DFT results

Compound; Case; Method; Remark; pKa value at 25 °C
the aqueous equilibrium [Hg(C5H7O2)(H2O)3]⁺ ⇌ [Hg(C5H7O2)(OH)(H2O)] + H2O + H⁺; ligand, in any protonation state: acetylacetonate; PBE0-D3(BJ)/SMD//B3LYP-D4 with 12 explicit outer waters; "the same calculation in ωB97M-V/SMD missed its lab check; the method's mean absolute error on like measurements is 2.2 log units"; 2.9